First-principles data

CaNbO2S (P4/mmm), on the lattice of SrNbO2S
functional: MACE-MPA-0 (machine-learned potential)
Voigt–Reuss–Hill shear modulus: 37.66 GPa
modulus of elasticity (Hill average): 101.8 GPa
elastic stiffness c11: 265.9 GPa
elastic stiffness c12: 76.78 GPa
elastic stiffness c13: 47.11 GPa
elastic stiffness c33: 184.5 GPa

cesium strontium chloride (CsSrCl3) (P1), same cell size and shape as CsSrBr3
functional: DFT-r2SCAN
calculated direct band gap: 5.474 eV

rutile platinic oxide
functional: DFT-PBEsol
remark: doubtful
average nearest-neighbour interatomic distance: 1.974 Å

Ti3Ir3GeSi2 (P-6)
functional: DFT-PBEsol
volume: 14.5 Å³/atom